Computed values

[HSE06 hybrid DFT] ferroelectric lithium niobate, Ag_Nb (remark: less sure for a partly filled d or f shell; a charge may not be stable; the host's gap is unsure): transition level ε(0/-) measured from the VBM = 1.58 eV, transition level ε(0/-) measured down from the CBM = 3.55 eV, transition level ε(-/2-) measured from the VBM = 1.76 eV, transition level ε(-/2-) measured down from the CBM = 3.37 eV
[r2SCAN on r2SCAN+rVV10 geometries] vacuum-separated ZrO2 (010) slab containing 6 cation planes and constructed from the non-centrosymmetric orthorhombic structure (space group Pca2_1), polar along c, each face carrying 4 H2O per 27 Å² surface cell (remark: not checked against measurements; some molecules are loosely bound and turn easily; sensitive to the arrangement of H): size of the vacuum-level shift from one face to the other = 0.02 eV
[PBEsol on HSE06 geometries] sinoite (disilicon dinitride oxide), F_O–F_O, charge -1, spin 1/2, about Cs symmetry, nucleus: Si with 3 N at 1.77 to 1.80 Å and 2 F at 1.89 to 1.91 Å, with the most spin, mean of 2 alike (remark: this charge is never the stable one; the isotropic part lacks core polarization): ²⁹Si Fermi contact term = -282 MHz, ²⁹Si dipolar hyperfine coupling T (A∥ = a_iso + 2T) = -22.4 MHz
[PBEsol ΔSCF on r2SCAN+rVV10 geometries] pristine AlN(10-10), surface N atom (bonded to 3 Al, and to Al of the adsorbate; level with the adsorbate-free surface's top heavy atom) beside intact adsorbed AlEt3, adsorbed at a surface density of 1.08 × 10¹⁴ per cm² (remark: its lab check passed, but had no case like this; partly dissociated, with a bond stretched by over 18%; at best metastable, as a reacted form is lower): E_B(N 1s) (adsorbate-free surface E_vac = 0, calibrated to one experimental line) = 401.34 eV, E_B(N 1s) − E_B(substrate N 1s) = -0.01 eV
[r2SCAN ΔSCF on r2SCAN+rVV10 geometries] p(2×2) asymmetric-dimer reconstruction of clean Ge(100), N atom (in C6H18N3Sn; bonded to 2 C and Sn) of the adsorbed product of the step Sn(NMe2)4 → Sn(NMe2)3* + NMe2*, adsorbed at a surface density of 0.78 × 10¹⁴ per cm² (remark: not checked against measurements; the product may have lower forms): N 1s core-level shift (CLS) referenced to N with 2 C and one Sn as bonded neighbors in the isolated Sn(NMe2)4 molecule = 0.00 eV, N 1s BE shift (initial-state only, vs. N bound to 2 C and Sn in TDMASn gas) = 1.67 eV, screening part of the nitrogen 1s chemical shift, ref. N bound to 2 C and Sn in gaseous TDMASn = -1.67 eV
[LAK on r2SCAN geometries] amorphous gallium zinc oxide with an atomic Ga:Zn ratio of 2:1, Ga atom (bonded to 4 O at 1.82 to 1.91 Å), melt-quench model no. 7, without defects (remark: such values missed their lab check; a learned potential made the glass): gallium-71 quadrupolar coupling C_Q = 19.8 MHz
[r2SCAN meta-GGA] C54 TiSi2(001)/N-terminated TiN(111) coincidence interface containing interstitial H, solute coverage of one atom per 1.38 nm², surface unit cells matched 7:19, relative rotation 4.2°, -3.1% and -3.6% strain on TiN, a < b < c setting (remark: this method missed its lab check; an idealized interface, with no sites tried inside the TiN; the fracture surfaces are metastable; the host has moments that may be an artifact; the conductor would break within itself first): Rice-Wang ΔW_sep per solute, solute retained on the cleaved TiSi2 surface (< 0 embrittling) = -1.29 eV, ΔW_sep (solute on the TiSi2 fracture surface) = -0.15 J m-2
[rev-vdW-DF2] the reaction CH2CH2N(CH2)CH2* → CH2CH2NCH2* + CH2* on Al-terminated Ni2Al3(10-11) (remark: not checked against measurements): energy of reaction with all species adsorbed separately = -0.52 eV
[r2SCAN meta-GGA] hexagonal titanium (Ti) (P6_3/mmc, #194), vacancy-mediated Ir diffusion, substitutional on the Ti site, paired with V_Ti (remark: not checked against measurements): E_b(solute–vacancy), with E_b > 0 for attraction = 0.36 eV
[HSE06 hybrid DFT] near-interface V_N, Si3N4 on the polar faces of GaN, 1.8 Å inside the a-Si3N4 layer, measured from interface 2 with the N-face (000-1) of GaN, site bonded to 3 Si atoms (remark: one site in one model; this method missed its lab check): (+3/+2) charge transition level above the VBM of GaN = 1.04 eV, (+3/+2) charge transition level below the CBM of GaN = 2.17 eV, (+3/+2) charge transition level above the a-Si3N4 VBM = 0.70 eV, depth of the (+3/+2) defect level below the conduction band edge of amorphous Si3N4 = 3.74 eV, (+2/+1) charge transition level above the VBM of GaN = 1.62 eV, (+2/+1) charge transition level below the CBM of GaN = 1.59 eV
[HISS] oxygen vacancy near the interface between Al2O3 and As-terminated In0.5Ga0.5As(001), 3.0 Å into the amorphous Al2O3 from interface 2, the lower As-terminated (001) face of In0.5Ga0.5As against Al2O3, at a site bonded to 3 Al (remark: one site in one model; shallow levels aren't counted; includes a wider rearrangement of the stack): charge state with the lowest formation energy at every Fermi level in the In0.5Ga0.5As gap = 0.00 e
[r2SCAN+rVV10] vacuum-separated HfO2 (111) slab containing 5 cation planes and constructed from the non-centrosymmetric orthorhombic structure (space group Pca2_1), bulk P along [001], 4 surface oxygen per face per 45 Å² cell replaced, each by 2 fluorine atoms (remark: not checked against measurements; includes the effect of the field from its faces' net charge): half the slab's total excess 2D stress along the 7.11 Å lattice vector (tensile positive) = -0.46 N/m, surface excess stress per side of the slab, at right angles to the 7.11 Å cell axis (negative if compressive) = 0.23 N/m, excess shear stress per face along the 7.11 Å cell edge (absolute value) = 0.29 N/m
[RPBE-D3//r2SCAN+rVV10] AlEt3 adsorbed on Si(100)-(2×1), with one F on each dimer atom, coverage 0.85 per nm², reacted: split into AlC4H10F (with F from the surface, on F) and C2H5 (on Si), 1 Al-C bond opened (remark: not checked against measurements; counts from the monomer, though the vapour can be largely dimers; other products may be lower): adsorption energy of the reacted state relative to the gas-phase molecule (negative if exothermic) = -1.99 eV
[rev-vdW-DF2] bare (0001)-oriented cobalt surface, ordered monolayer of the phosphonic acid C10H6F17O3P (R-PO(OH)2 → RPO3* + H2, R = 1H,1H,2H,2H-perfluorodecyl), Γ = 3.17 molecules nm⁻², 1/cell (remark: not checked against measurements; uncertain by about 0.2 μB): change in spin moment of the ferromagnetic slab upon adsorption = 0.3 μB per molecule
[DFT (PBEsol)] Ta cluster with 4 atoms on Rh(111), non-reacted adsorption configuration (remark: the same calculation in r2SCAN+rVV10 missed its lab check): energy of the heaped or upright form relative to the flat-lying form = 1.55 eV
[rev-vdW-DF2] reaction Mo((CH3)3CN)2Cl2* + Si* → Mo((CH3)3CN)2Cl* + SiCl* on Mo(110) precovered with 11.4 Si per nm², 1.75 nm² surface supercell (remark: this method missed its lab check on clean surfaces' barriers; the surface itself rearranges; an adsorbed state may be short-lived): activation energy E_a (reference: reactants adsorbed separately) = 0.51 eV